Calculated properties

Calculations on a Si atom (bonded to 3 H and N, and to 3 Co of the surface; one of 2 alike) of intact adsorbed trisilylamine on clean Co(0001) surface (at a coverage of 1.19/nm²) with r2SCAN ΔSCF on r2SCAN+rVV10 geometries (remark: not checked against measurements; at best metastable, as a reacted form is lower) yield a Si 2p3/2 CLS (reference: Si bonded to 3 H and N in SiH3(NSi2H6) gas, WF of the adsorbate-free surface added) of -1.68 eV, an initial-state part of the Si 2p3/2 shift (relative to Si bonded to 3 H and N in gaseous SiH3(NSi2H6), after adding the adsorbate-free surface's work function) of 1.35 eV and a final-state (screening) part of the Si 2p3/2 shift (relative to Si bonded to 3 H and N in gaseous SiH3(NSi2H6), after adding the adsorbate-free surface's work function) of -3.03 eV.
With HSE06 ΔSCF on r2SCAN+rVV10 geometries, we obtain for a Si atom (in a molecule with no bond to the surface; bonded to 4 I) of intact adsorbed SiI4 on amorphous SiO2 with 4.1 OH groups/nm² (at a coverage of 0.69/nm²) (remark: not checked against measurements; one small patch, and a learned potential made the glass; the surface is metastable, as it has a lower form) a Si 2p3/2 CLS relative to Si coordinated to 4 I in an isolated SiI4 molecule of -0.70 eV.
Calculations on a Si atom (bonded to 2 H and 2 Cl, and to O of the surface) of intact adsorbed SiH2Cl2 on hydroxyl-terminated MgO(111) with 13.1 bridging OH groups per square nanometer (at a coverage of 1.09/nm²) with r2SCAN ΔSCF on r2SCAN+rVV10 geometries (remark: not checked against measurements; at best metastable, as a reacted form is lower; a bond of the surface opens) yield a chemical shift of the silicon 2p3/2 binding energy relative to Si with 2 H and 2 Cl neighbours in SiH2Cl2 vapour of -3.93 eV, a ΔEB(Si 2p3/2), initial-state part (vs. Si bound to 2 H and 2 Cl in gas-phase SiH2Cl2) of -2.90 eV and a ΔBE_final(Si 2p3/2) (screening term, vs Si bonded to 2 H and 2 Cl in gas-phase SiH2Cl2) of -1.03 eV.
With HSE06 ΔSCF on r2SCAN+rVV10 geometries, we obtain for a Si atom (in H2ISi; bonded to 2 H and I, and to F of the surface) of reacted SiH2I2 (split into FH2ISi (with F from the slab, with no bond to the surface) and I (on Si)) on F-terminated Si(100)-(2×1) (one F per dimer atom) (at a coverage of 0.85/nm²) (remark: not checked against measurements; other products may be lower) a chemical shift of the silicon 2p3/2 binding energy relative to Si with 2 H and 2 I neighbours in SiH2I2 vapour of -0.06 eV.
Calculations on a Si atom (in SiH; bonded to H, and to 3 Rh of the surface) of the adsorbed product of the step SiH2Cl* → SiH2* + Cl* (earlier: SiH2Cl2 dissociates at its bond to Cl) on clean Rh(111) surface (at a coverage of 1.01/nm²) with PBEsol ΔSCF on r2SCAN+rVV10 geometries (remark: not checked against measurements; the product may have lower forms) yield a vacuum-referenced Si 2p3/2 binding-energy shift (work function of the adsorbate-free surface added) vs. gas-phase SiH2Cl2 (Si bonded to 2 H and 2 Cl) of -4.23 eV.
Calculations on a Si atom (in C4H12NSi; bonded to N and 2 C, and to 2 Ta of the surface) of reacted SiMe3(NMe2) (split into C4H12NSi (on Ta), CH2 (on Ta) and H (on Ta)) on bare θ-TaN(0001), ending in Ta (at a coverage of 1.12/nm²) with RPBE ΔSCF on r2SCAN+rVV10 geometries (remark: not checked against measurements; the surface is metastable, as it has a lower form; other products may be lower) yield a core-level Si 2p3/2 binding-energy shift (relative to Si bonded to N and 3 C in gaseous SiMe3(NMe2), after adding the adsorbate-free surface's work function) of -0.70 eV.